MS-PBEl gives La₅Ir₂Zn₅(100) surface (C2/m) (17.2 Å thin film) an E_vac − EF of 2.46 eV.
BEEF-vdW predicts that the point defect P_S in a sheet of Cu₂VS₄ (1 in every 16 substituted) (remark: doubtful) has an E_vac − EF of 6.11 eV.
DFT (PBEsol) gives Co₅Ga₄Ge(101) surface (P4/mmm) (11.1 Å thin film) an E_vac − EF of 4.19 eV.
r2SCAN meta-GGA gives Ni₅Al(001) surface (Pmmn) (9.9 Å thin film) an E_vac − EF of 4.22 eV.
r²SCAN+D3(BJ) gives Y₄SeS₂(101̄1) surface (R3̄m) (10.0 Å thin film) an E_vac − EF of 3.36 eV.
HSE06 hybrid DFT gives V₅Mo₄Rh(110) surface (P4/mmm) (8.6 Å thin film) an E_vac − EF of 4.69 eV.
r²SCAN+SOC gives Zr₂Rh₂Au(100) surface (P4/mbm) (11.0 Å thin film) (remark: doubtful: the cells may differ in a second way, such as a distortion that only some of them made, so their differences needn't come from the stated change) an E_vac − EF of 3.64 eV.
HSE06 hybrid DFT gives SrY₃In₂(110) surface (Pmc2₁) (14.0 Å thin film) an E_vac − EF of 3.39 eV.
DFT (PBEsol) predicts that Mg₄YPt₂(001) surface (P4₂/mnm) (8.9 Å thin film) has an E_vac − EF of 3.88 eV.
HSE06 hybrid DFT gives the (110) surface of Nb4WMo5 (P4/mmm) (6.8 Å film) an E_vac − EF of 4.67 eV.
DFT-LDA gives a (001)-oriented slab of Nb₂Ru (approximately 10 Å thick, with Ta on the outermost Nb sites) an E_vac − EF of 4.40 eV.
BEEF-vdW gives PtIn₅(100) surface (P2₁/m) (4.2 Å thin film) an E_vac − EF of 4.01 eV.
HSEsol gives a (112̄0)-oriented slab of Pt₇Ni₂ (thickness ≈ 7 Å, indexed as {211} in the underlying cubic cell, Ir substituted for the outermost Pt) (remark: doubtful) an E_vac − EF of 5.42 eV.
HSE06 hybrid DFT predicts that CaZn₃Ga(100) surface (I4mm) (6.3 Å thin film) has an E_vac − EF of 3.79 eV.
r2SCAN meta-GGA gives a (001)-oriented slab of LaPtGa₂ (about 9 Å thick, orientation given in the ordered crystal's axes, with aluminum in place of the outermost gallium) an E_vac − EF of 3.98 eV.
HSE06 hybrid DFT gives Hf₂CoSn(100) surface (P2₁/m) (16.3 Å thin film) an E_vac − EF of 4.33 eV.
DFT (PBEsol) predicts that V₈Mo(100) surface (I4/mmm) (17.9 Å thin film) has an E_vac − EF of 3.87 eV.
HSE12 gives LaCoNiP₂(100) surface (I4̄m2) (5.7 Å thin film) (remark: doubtful) an E_vac − EF of 3.37 eV.
r2SCAN meta-GGA predicts that CeRu₄Sn₆(001) surface (I4̄2m) (4.9 Å thin film) (remark: doubtful) has an E_vac − EF of 4.63 eV.
r2SCAN meta-GGA gives NbRuGe(112̄0) surface (P6̄m2) (10.6 Å thin film) an E_vac − EF of 4.44 eV.
DFT-LDA predicts that Ti₅AlSn₂(100) surface (I4/mcm) (10.5 Å thin film) has an E_vac − EF of 4.40 eV.
HSE06 hybrid DFT gives a (001) film of IrSbAs (about 9 Å thick (on the ordered crystal's own axes)) an E_vac − EF of 4.70 eV.
HISS predicts that La₃InGe(110) surface (Fmmm) (11.6 Å thin film) has an E_vac − EF of 3.03 eV.
DFT (PBEsol) gives MnHgSe₂(112̄0) surface (R3̄m) (8.4 Å thin film) an E_vac − EF of 5.03 eV.
PBEsol+SOC gives L21 TaCo₂Al(110) surface (4.2 Å thin film) an E_vac − EF of 4.55 eV.
MS-B86bl predicts that V₂Pd₃(001) surface (Cmcm) (6.5 Å thin film) has an E_vac − EF of 4.35 eV.
r2SCAN meta-GGA predicts that CaLa₂Ni₂(100) surface (Cmmm) (6.2 Å thin film) has an E_vac − EF of 2.78 eV.
HSE06 hybrid DFT predicts that the (001) surface of Mg5ZnGa6 (Immm) (19.0 Å film) has an E_vac − EF of 3.86 eV.
HSE06 hybrid DFT gives the (010) surface of Sc6AsS5 (C2/m) (16.5 Å film) an E_vac − EF of 2.78 eV.
r2SCAN meta-GGA predicts that Sc₃AsSe₂(010) surface (C2/m) (11.5 Å thin film) has an E_vac − EF of 3.44 eV.
r2SCAN meta-GGA gives TiNbMoCo(010) surface (Imm2) (6.4 Å thin film) an E_vac − EF of 4.36 eV.
BLYP gives Pt₇Ag₅(100) surface (P2/m) (5.9 Å thin film) an E_vac − EF of 4.88 eV.